Computed values

MACE-MPA-0 (machine-learned potential) gives Ni2Pd5 (C2/m) a lowest optical-branch frequency at the BZ center (negative for an imaginary mode) of 91.97 cm-1.
r²SCAN predicts that PaAsSe (P4/nmm) (remark: doubtful) has a volume of 23.0 Å^3/atom.